Calculated properties

crystal & symmetry & system & method & remark & result \\
\hline
AuPd$_{2}$RhSc$_{4}$ & R$\bar{3}$m & - & DFT-PBEsol & - & mean atomic volume 18 A^3/atom \\
Ni$_{6}$CoZr & P4/mmm & - & DFT (LDA) & - & mean atomic volume 11 A^3/atom \\
NiLa$_{2}$N$_{2}$ & Fmmm & - & PET-OMat-S (machine-learned potential) & - & elastic constant C$_{44}$ 34.74 GPa; Poisson's ratio from the Hill-averaged bulk and shear moduli 0.295; longitudinal sound speed in the polycrystalline material 4.998 km s⁻¹; transverse sound velocity v$_{t}$ of the polycrystalline aggregate 2.694 km s⁻¹; Debye characteristic temperature from elastic data 347.6 K \\
(100) Ni$_{2}$La$_{3}$Ge$_{2}$ surface & Immm & film 10.6 angstroms in thickness & DFT-HSE06 & doubtful: it includes the strain energy of another functional's geometry & surface energy γ 1.1 J m-2 \\